Simulation summary

Compound & Symmetry & System & Functional & Volume [Å³/atom] \\
\hline
YCoSn & Pnma & spin polarisation off & DFT (r2SCAN) & 20.1 \\